{"formula": "SnZrS2Se2", "sg": "Pm", "case": "phosphorus replacing selenium (next to 2 Sn and 1 Zr), 1 of 8 replaced", "xc": "PBE+D3(BJ)", "unit cell dimension a [Å]": 5.733, "cell parameter along the b axis [Å]": 3.709, "unit-cell edge length c [Å]": 6.633, "average distance from the dopant site to its 3 nearest neighbors [Å]": 2.637, "change in average atomic volume [%]": -1.578}
{"formula": "ReSSe", "sg": "P-1", "xc": "PBE+D3(BJ)", "unit cell dimension a [Å]": 6.463, "cell parameter along the b axis [Å]": 6.564, "unit-cell edge length c [Å]": 6.936}